First-principles data

[r2SCAN+rVV10] AgBiSn2Se4 (R-3m, rhombohedral): mass per unit volume = 6.98 g/cc, cohesive energy = 3.30 eV atom⁻¹, DOS at EF = 0.005 per eV per atom
[r2SCAN+rVV10] Sr2SbI (I41/amd, tetragonal): mass per unit volume = 4.56 g/cc, signed distance to the hull of all other phases (positive above) = 12 meV atom⁻¹, cohesive energy = 3.61 eV atom⁻¹
[r2SCAN+rVV10] GdThTe6 (Amm2, orthorhombic): mass per unit volume = 7.72 g/cc, signed distance to the hull of all other phases (positive above) = 4 meV atom⁻¹, cohesive energy = 4.33 eV atom⁻¹, DOS at EF = 0.22 per eV per atom
[r2SCAN+U] Li2FeCrO4 (I-4m2, tetragonal): mass per unit volume = 4.42 g/cc, signed distance to the hull of all other phases (positive above) = 18 meV atom⁻¹
[r²SCAN] MnB2 (P6/mmm), no spin: mass per unit volume = 5.78 g/cc, cohesive energy = 5.18 eV atom⁻¹, DOS at EF = 1.47 per eV per atom [lab value: MnB2 (P6/mmm): density 5.3 g/cm³]
[r2SCAN+U] Co4Sb2O7 (P3m1, trigonal): mass per unit volume = 5.04 g/cc
[r2SCAN+U] paraelectric hexagonal YMnO3 (P63/mmc): mass per unit volume = 5.10 g/cc, signed distance to the hull of all other phases (positive above) = 15 meV atom⁻¹ [lab value: YMnO3 (hexagonal, P63cm): density 5.14 g/cm³ (single crystal)]
[r²SCAN] Gd2AuGe (Amm2, orthorhombic): mass per unit volume = 9.95 g/cc, signed distance to the hull of all other phases (positive above) = -2 meV atom⁻¹, cohesive energy = 4.74 eV atom⁻¹, DOS at EF = 0.56 per eV per atom